ordered In0.5Al0.5Sb in P-4m2, ε_biax = -2.25% in the (001) plane / MACE-MPA-0 (machine-learned potential) / lowest optical phonon at the zone centre (negative if imaginary): 51.65 cm⁻¹
Ba2CuO2Br in R-3m / PBEsol / lowest optical phonon at the zone centre (negative if imaginary): 44.83 cm⁻¹
Al3P2As in P3m1, under uniaxial strain of -1% in the [0001] direction / PBE / lowest optical phonon at the zone centre (negative if imaginary): 53.57 cm⁻¹ / mean electronic relative permittivity: 8.572
Hf2ZrBC2 in P3m1 / PET-OMAD-S (machine-learned potential) / lowest optical phonon at the zone centre (negative if imaginary): 118.6 cm⁻¹
Ti3W3Al2C4 in P3m1 / PET-OMat-S (machine-learned potential) / lowest optical phonon at the zone centre (negative if imaginary): 54.84 cm⁻¹
SnSi2Ge3 in Imm2, biaxially strained by +2.4% in the (001) plane, cell otherwise fixed / GFN1-xTB (tight binding) / lowest optical phonon at the zone centre (negative if imaginary): 59.15 cm⁻¹
ordered In0.5Ga0.5P0.5As0.5 in P3m1, pressurized to 4 GPa / PBEsol / lowest optical phonon at the zone centre (negative if imaginary): 38.29 cm⁻¹
ScInAl2O6 in R3, ε_biax = +2% in the (11-20) plane / PBEsol / lowest optical phonon at the zone centre (negative if imaginary): 167.6 cm⁻¹
3C-silicon carbide, under uniaxial strain of +1.5% in the [110] direction / SevenNet-l3i5 (machine-learned potential) / lowest optical phonon at the zone centre (negative if imaginary): 680.4 cm⁻¹
In2GaAs3 in Imm2 / r2SCAN / lowest optical phonon at the zone centre (negative if imaginary): 55.97 cm⁻¹
magnesium orthosilicate in Fd-3m, under +5.4% shear between [001] and [110] / r2SCAN+D4 / lowest optical phonon at the zone centre (negative if imaginary): 205.7 cm⁻¹
dicopper oxide in Pn-3m, ε_biax = +0.8% in the (110) plane / PBE / lowest optical phonon at the zone centre (negative if imaginary): 69.41 cm⁻¹